Sn3SSe3Te2 (#156) by HSE06+D3(BJ) => density of states within about 0.2 eV of the Fermi energy 0.123 states/eV per atom
VCu7 (#225) by vdW-DF2 => density of states within about 0.2 eV of the Fermi energy 0.539 states/eV per atom, spin polarization P close to the Fermi level 12.02 %, max. atomic spin moment ms 2.340 μ_B
Mg2Y3Al (P-3m1) by WC => density of states within about 0.2 eV of the Fermi energy 0.961 states/eV per atom
La2Ni2SnSiN2 (#99) by r²SCAN => density of states within about 0.2 eV of the Fermi energy 0.457 states/eV per atom, Hill-averaged shear modulus GH 56.83 GPa, E_Hill 148.4 GPa, elastic constant C11 169.7 GPa, elastic constant C12 98.60 GPa, elastic constant C13 96.08 GPa